chalcopyrite CuGaS₂ by HSE06 -> calculated minimum direct energy gap 2.14 eV; vs experimental value: band gap 2.43 eV
CsH₄In (I4₁/amd, No. 141) by HSE06 -> calculated minimum direct energy gap 5.23 eV